Computed values

ScPb2TaO6 [I4/m], at 6 GPa | LDA (remark: doubtful: it includes the strain energy of another functional's geometry) | enthalpy relative to the Fm-3m phase: -20.25 meV/atom